formation of 2 carbon adatoms from surface-bound C2 on the Al-terminated (110) facet of Al3Ta by harmonic transition-state theory on RPBE//rev-vdW-DF2 (remark: a much lower path may exist) => log₁₀ of the forward rate constant kf (s⁻¹) at 200 °C -11.8, log₁₀ of the forward rate constant kf (s⁻¹) at 300 °C -7.4, log₁₀ of the forward rate constant kf (s⁻¹) at 400 °C -4.4, log₁₀(k_−1/s⁻¹), reverse step, per site with θ = 1 for each reacting adsorbate, T = 300 °C 4.8
ZrO2 in the tetragonal P42/nmc phase with 3.12% scandium and 3.12% tantalum substitution on the cation sublattice, stress-free, Zr30ScTaO64 SQS supercell, one configuration by DFT-HSE06 (remark: not checked against measurements) => ε∞ (mean) 4.74
OH-covered am-Al2O3 in a rearranged geometry, with 1.8 × 10¹⁴ OH/cm² replaced by F, reaction OH(surface) + HF(g) → F(surface) + H2O(g), 1.11 nm^2 surface supercell by rev-vdW-DF2//r2SCAN+rVV10 (remark: not checked against measurements; one patch of a glass that a learned potential made) => average ΔE of reaction over the coverage range from zero to the present coverage -0.49 eV, coverage-averaged reaction energy, 0.9 nm⁻² → this coverage -0.42 eV
monoclinic HfO2 in No. 14, complex of a Zr atom occupying a Hf lattice site and a missing O atom, 3-coordinate O site, mean O–Hf bond length 2.08 Å, spin-only moments 1 μB (charge +1) and 0 μB (charge 0), charge 0 in a higher-lying local minimum by DD-r2SCAN (remark: such values missed their lab check) => structural relaxation energy of the q = +1 state from the atomic positions of the q = 0 state 1.06 eV, Huang–Rhys factor S for relaxation in charge state +1 from the geometry of charge state 0 33, effective phonon energy ħΩ in charge state +1, along the +1/0 configuration coordinate 26 meV, structural relaxation energy of the q = 0 state from the atomic positions of the q = +1 state 0.99 eV, Huang–Rhys factor S for relaxation in charge state 0 from the geometry of charge state +1 31, effective phonon energy ħΩ in charge state 0, along the +1/0 configuration coordinate 25 meV
gaseous RhH(CH3)Cl(PF3)2 by ωB97X-D3(BJ) => permanent electric dipole moment (μ) 3.79 D
β-Ga2O3 in C2/m, interstitial N, net spin 1 μB at charge 0 and 0 μB at charge -1, in a metastable form at charge -1 by HISS => total mass-weighted distortion ΔQ (0/-1) 3.25 amu^½ Å, ΔR_max between charge states 0 and -1 0.40 Å
the gas-phase reaction SiH2Br2 + H2O → SiHBr2(OH) + H2 by PBE0-D3(BJ) (remark: not checked against measurements; the barrier from the reactants' complex may be much higher) => enthalpy of activation, ΔH‡, at T = 298 K for a single step, with separated reactants as the zero of enthalpy 124.3 kJ mol⁻¹, entropy of the transition state relative to the separated reactants at 298 K and 1 bar, single step -143 J/(mol K)
the aqueous cleavage of the V-O bond of VO(OH)2-OVO(OH)2 (a cluster model of V2O5) by HF with H3O⁺, 3 further explicit waters, etchant at 1 mol/L, its parts already together, a path on which the metal first binds the new group by ωB97M-V/C-PCM//B3LYP-D4 (remark: this method missed its lab check; the metal has fewer neighbors than in many solids, so may react far more easily than its film; the metal may hold too few waters; ωB97M-V's barriers on metals are below measured ones; forms with a further bridge, which can be much lower, were left out) => largest free energy barrier at 25 °C measured from the reactants or any preceding minimum 56.9 kJ mol⁻¹, log10 of the Eyring rate constant per bond (s⁻¹) at 25 °C and 1 M preassociated etchant 2.8
Sc-doped wurtzite GaN with Sc on 33.3% of cation sites, confined to alternate (0001) planes, Ga32Sc16N48 supercell, zero stress by DFT-PBEsol (remark: not checked against measurements) => low-frequency dielectric constant for E ⊥ c, clamped cell 11.57, static dielectric constant along c at fixed strain 13.03
methyl-terminated amorphous SiO2 with residual OH (2.8 Si-CH3 and 1.4 OH per nm²), a model of SiOCH, reaction O-H* + SiH3(NSi2H6) → O-SiH3* + disilazane, simulation cell cross-section 1.45 nm² by r2SCAN+rVV10 (remark: one patch of a glass that a learned potential made; the slab may have a lower form) => product-state length of the newly formed Si–O bond 1.64 Å
(10-10) face of AlN with no adsorbed species, recoil ejection of N from the surface, kick 50° from the outward normal at a random open azimuth to the N atom, which has 3 N-Al bonds to the surface and is outermost, 0.93 nm² cell at 0 K by DFT-r2SCAN (remark: on a coarse k-mesh that may miss the band edges) => theoretical bandgap (Eg) of the slab model before recoil momentum is imparted 3.16 eV
amorphous silicon oxycarbide with 9% C and no H (modelled as Si42C10O64), one Kr atom by r2SCAN+rVV10 (remark: not checked against measurements; the glass is a bond-switching model) => binding energy at the deepest site in the host (free gas as zero, negative if bound, median across 5 cells) -0.33 eV, ΔE_sol with ZPE (most stable site, relative to the free gas, < 0 if bound, median of 5 cells) -0.33 eV
*MoO2Cl → *MoOCl + *O on Mo(110) predosed with oxygen to 8.0 atoms nm⁻², cell cross-section 1.12 nm^2 by harmonic transition-state theory on rev-vdW-DF2 (remark: this method missed its lab check on clean surfaces' barriers; the layer rearranges into a higher form than its reference, and a lower one may exist; the barrier may be too high, as the path starts above the reactants' lowest state; the saddle has no imaginary mode on a rigid slab) => log₁₀ of the forward rate constant kf (s⁻¹) at 200 °C 6.2, log₁₀ of the forward rate constant kf (s⁻¹) at 300 °C 7.3, log₁₀ of the forward rate constant kf (s⁻¹) at 400 °C 8.1
polar orthorhombic (Pca21) ZrO2 with Ba on 3.12% of the cation sites and compensating vacancies on 1.56% of the O sites, (001) film at +1% biaxial strain, one quasi-random Zr31BaO63 cell by DFT-r2SCAN (remark: not checked against measurements) => theoretical VBM–CBM gap (counting any defect levels) 4.17 eV
4H-SiC in No. 186, Co atom occupying a Si lattice site, 4H polytype, charge 0, spin 1/2, on the hexagonal site of Si, about Cs symmetry, nucleus: C with 3 Si at 1.85 Å and 1 Co at 1.96 Å, 1.96 Å from the atom with the most spin by DD-PBE0 on HSE06 geometries (remark: may be spin-contaminated) => carbon-13 contact hyperfine coupling 38.0 MHz, axial component b of the carbon-13 hyperfine tensor (A∥ = a + 2b) 12.0 MHz, spin-up minus spin-down electron count in the atom's Voronoi cell 0.109 electrons
gas-phase reaction SiCl(CH3)3 + SiF(OH)(OSiH3)2 → Si(CH3)3(OSiF(OSiH3)2) + HCl, second reactant: a molecular model of a silanol beside a fluoride; surface modeled: silica by transition-state theory with Eckart tunneling on r2SCAN-D4//ωB97X-D3(BJ) (remark: not checked against measurements) => log₁₀[k∞(100 °C)/(cm³ molec⁻¹ s⁻¹)] -31.9, log₁₀[k∞(200 °C)/(cm³ molec⁻¹ s⁻¹)] -28.7, log₁₀[k∞(300 °C)/(cm³ molec⁻¹ s⁻¹)] -26.6, log₁₀[k∞(400 °C)/(cm³ molec⁻¹ s⁻¹)] -25.1
amorphous InGaZnO4 (cooled at 270 K/ps), Ga atom (bonded to 5 O; 3.98 Å from the defect) at an O vacancy holding two H (charge +2; as one H on metal and a hydroxyl; the missing O was bonded to 3 Zn; nearest metals Zn at 1.8 Å, Zn at 2.2 Å, Zn at 2.5 Å, Zn at 3.2 Å and In at 3.7 Å) by DFT-r2SCAN (remark: not checked against measurements; a learned potential made the glass; without the cell's charged background, about 0.2 eV higher per unit of positive charge; with the core hole its sign may differ) => Ga 1s binding energy shift without final-state effects, relative to the Ga average in the defect-free film -0.44 eV, initial-state Ga 1s core-level shift (CLS) from the same atom's binding energy in the pristine structure -0.03 eV
ferroelectric Pca2_1 Hf0.5Zr0.5O2(111) film sandwiched between Ru(0001) electrodes under short-circuit conditions, 6 cation planes thick, ordered alloy, hcp Ru strained to fit the film, abrupt single-domain model, polarization counted from cubic fluorite, with 1/4 O added for each outermost cation at its top interface by PBEsol on r2SCAN+rVV10 geometries (remark: not checked against measurements; such voltages were far off in lab checks, mostly with the wrong sign) => (φn^top − φn^bottom)/e at zero displacement field 0.02 V
bare TiN(100), reaction IiPr → C9H15N2* + H* (by C-H scission, with the H going to the surface's N; IiPr = 1,3-diisopropylimidazol-2-ylidene), 1.16 nm² cell, gas at 10 Pa by transition-state theory on r2SCAN+rVV10 (remark: this method missed its lab check on sticking probabilities; crowded by its periodic images; with estimated vibrations) => log10 of the frequency factor for reaction of the adsorbed molecule in s⁻¹ at 250 °C 12.2, log10 of the first-order rate constant for reaction of the adsorbed species, in s⁻¹, at 250 °C 3.1
amorphous Ga-Zn-O with Ga:Zn = 1:5, O atom (bonded to 4 Zn; 3.51 Å from the defect) at an O vacancy holding two H (charge 0; as two H on metals; the missing O was bonded to 4 Zn; nearest metals Zn at 1.7 Å, Zn at 1.8 Å, Zn at 2.8 Å, Zn at 2.9 Å and Zn at 3.7 Å) by LAK on r2SCAN geometries (remark: such values missed their lab check; a learned potential made the glass; the sign means little, as η is near 1) => C_Q(¹⁷O) -1.90 MHz
C(CHCH)CCHCHCH ring adsorbed on Ir(211) by rev-vdW-DF2 => shortest C-Ir distance (adsorbate C, surface Ir) 1.99 Å, longest C–C bond in the adsorbed species 1.50 Å
the aqueous conversion of [Ru(C7H4O3)(H2O)4]⁺ (octahedral, doublet, ligand bound by 1 carboxyl O and 1 phenolic O) to [Ru(C7H5O3)(OH)(H2O)4]⁺ (octahedral, doublet, ligand bound by 1 carboxyl O, protonated at phenolic O), balanced by liquid water; ligand, in any protonation state: salicylate by r2SCAN-D4/SMD//B3LYP-D4 with no outer waters (remark: not checked against measurements) => standard-state Gibbs free energy change (25 °C) 8.4 kJ mol⁻¹
the transition state of the gas-phase oxidative addition Ru(CH2CHCH2)2 + SiH2Cl2 → RuH(CH2CHCH2)2(SiHCl2), singlet path, step 2 of 2 by ωB97X-D3(BJ) => magnitude of ν_imag 65 cm-1, bond length d_Ru–Cl of the additional bond between the two reacting species 3.01 Å, Ru–Cl Mayer BO (additional inter-reactant bond) 0.18, bond length d_C–Si of the additional bond between the two reacting species 2.77 Å, C–Si Mayer BO (additional inter-reactant bond) 0.15, net charge of the first reactant fragment from Hirshfeld population analysis 0.19 e
gaseous Ga(Me-amd), name: (N,N'-dimethylacetamidinato)gallium by binary-encounter-Bethe (BEB) theory on Hartree-Fock orbitals with an ωB97M-V threshold (remark: not checked against measurements) => rate coefficient for ionization by electron impact (Maxwell–Boltzmann distribution, k_BT_e = 2 eV) 9.4e-16 m³/s, rate coefficient for ionization by electron impact (Maxwell–Boltzmann distribution, k_BT_e = 3 eV) 5.3e-15 m³/s, rate coefficient for ionization by electron impact (Maxwell–Boltzmann distribution, k_BT_e = 5 eV) 2.7e-14 m³/s, rate coefficient for ionization by electron impact (Maxwell–Boltzmann distribution, k_BT_e = 10 eV) 1.2e-13 m³/s
a-TiO2 (4.1 OH/nm²), tetrakis(dimethylamido)hafnium adsorbed on a full inhibitor layer of bis(dimethylamino)dimethylsilane (bound by SiMe2(NMe2)2 + H* → SiC4H12N* + C2H7N; 2.0 per nm²), less one molecule per cell,, simulation cell cross-section 1.46 nm² by transition-state theory on optB88-vdW//r2SCAN+rVV10 (remark: not checked against measurements; one patch of a glass that a learned potential made; with estimated vibrations) => Arrhenius parameter Ea of molecular desorption at 250 °C 2.02 eV, 150 °C rate constant for desorption as the intact molecule, as log10(k/s⁻¹) -1.1, 250 °C rate constant for desorption as the intact molecule, as log10(k/s⁻¹) 3.5, 350 °C rate constant for desorption as the intact molecule, as log10(k/s⁻¹) 6.6
gas-phase reaction GaMe2(NMe2) → GaMe2 + NMe2 by a collision-limit estimate on r2SCAN-D4//PBE0-D3(BJ) (remark: not checked against measurements) => log10 of an upper bound on the high-pressure rate constant in s⁻¹ at 200 °C -14.5, log10 of an upper bound on the high-pressure rate constant in s⁻¹ at 300 °C -8.6, log10 of an upper bound on the high-pressure rate constant in s⁻¹ at 400 °C -4.4
gaseous Ru(PF3)2, name: bis(trifluorophosphine)ruthenium by B2GP-PLYP-D3(BJ)//ωB97X-D3(BJ) (remark: a ground state's spin is unsure) => ΔE_elec(singlet − triplet) -0.31 eV
gaseous HtBu-amd, name: N,N'-di-tert-butylacetamidine by binary-encounter-Bethe (BEB) theory on Hartree-Fock orbitals with an ωB97M-V threshold (remark: not checked against measurements) => rate coefficient for ionization by electron impact (Maxwell–Boltzmann distribution, k_BT_e = 2 eV) 7e-16 m³/s, rate coefficient for ionization by electron impact (Maxwell–Boltzmann distribution, k_BT_e = 3 eV) 5.2e-15 m³/s, rate coefficient for ionization by electron impact (Maxwell–Boltzmann distribution, k_BT_e = 5 eV) 3.5e-14 m³/s, rate coefficient for ionization by electron impact (Maxwell–Boltzmann distribution, k_BT_e = 10 eV) 1.9e-13 m³/s
gaseous Rh(hfac)(C2H4), name: (ethylene)(hexafluoroacetylacetonato)rhodium by ωB97M-V//ωB97X-D3(BJ) => ΔE for cation relaxation from the neutral equilibrium structure -0.22 eV, energy change of the anion on relaxation from the neutral geometry -0.51 eV
a-InGaZnO (In:Ga:Zn = 1:1:4), Zn atom (neighbours O at 1.99, 2.00, 2.01 and 2.04 Å; H at 1.70 Å; nearest metal Zn at 3.02 Å; 1.7 Å from the defect) at interstitial H (charge 0; as H on metal; nearest metals Zn at 1.7 Å, Zn at 1.7 Å, Zn at 3.3 Å, Ga at 3.4 Å and In at 3.5 Å) by HSE06 on r2SCAN geometries (remark: a learned potential made the glass; the structure isn't a minimum in HSE06; this form is never the stable one in HSE06) => s-channel spin population in the atom's projector augmented-wave sphere -0.017 electrons, p spin population ρp inside the atom's PAW sphere -0.005 electrons, d-orbital spin population in the atom's PAW sphere 0.092 electrons
Ge on W's site in free-standing monolayer 2H-WSe2 by rev-vdW-DF2 (remark: such values missed their lab check) => charge-state transition level (0/+1) referenced to the VBM -0.04 eV, charge-state transition level (0/+1) under the CBM 1.64 eV, (+1/0) charge transition level relative to the vacuum level -5.35 eV, charge-state transition level (−1/0) referenced to the VBM 0.82 eV, charge-state transition level (−1/0) under the CBM 0.78 eV, (0/-1) charge transition level relative to the vacuum level -4.49 eV
orthorhombic ZrAu4 in No. 62, r²SCAN geometry, b < a < c setting by LAK => average Fermi velocity 5.47 ×10⁵ m/s